| Formula | Space group | System | Theory | Result |
|---|---|---|---|---|
| Ba2PbHf3O9 | P4/mmm | at 5 GPa | HSE06@PBE | calculated band gap 5.0 eV |
| Mg2SiGeO6 | Cm, no. 8 | sheared by +1.12% between the [010] and [100] axes | PBEsol | energy relative to the unstrained cell 0.080 meV/atom; shear stress 0.234 GPa |
| In2SbBr | P-6m2, no. 187 | - | r2SCAN+rVV10 | calculated band gap 0.0 eV |
| magnesium zinc oxide MgZn5O6 | R3, no. 146 | (0001) biaxial strain, ε = +2% | MACE-MPA-0 (machine-learned potential) | energy relative to the unstrained cell 6.140 meV/atom; mean in-plane stress, positive in tension 3.843 GPa |